Computed values

C₆H₄FeN₃O₄S (space group No. 2)
functional: r2SCAN+rVV10
electrons per atom (filled shells, Fe 3d): 6.5
band centre from the valence band top (filled shells, Fe 3d): -2.05 eV
electrons per atom (filled shells, C 2p): 2.7
band centre from the valence band top (filled shells, C 2p): -5.21 eV
electrons per atom (filled shells, O 2p): 4.1
band centre from the valence band top (filled shells, O 2p): -5.25 eV